{"compound": "SnGeSi10", "space_group": "Pmm2", "system": "P substituting for Si (site 8 of 10), 1 in 20", "method": "AM05", "remark": "doubtful: it includes the strain energy of another functional's geometry", "energy of substitution [eV]": 0.05}
{"compound": "Hf6ZrCN6", "space_group": "Cm", "system": "sulfur at the nitrogen position (site 2 of 6), 1/18 substitution", "method": "SCAN+rVV10", "remark": "doubtful: it includes the strain energy of another functional's geometry", "energy of substitution [eV]": 2.79}
{"compound": "RbKAuAs", "space_group": "Ama2", "system": "Cd substituting for Au, 1 in 8", "method": "DFT (LDA)", "remark": "doubtful: it includes the strain energy of another functional's geometry", "energy of substitution [eV]": 0.93}
{"compound": "monoclinic As2Se3", "space_group": "P21/c", "system": "silicon at the arsenic position (site 2 of 2), 1/16 substitution", "method": "r²SCAN+D3(BJ)", "energy of substitution [eV]": 0.47}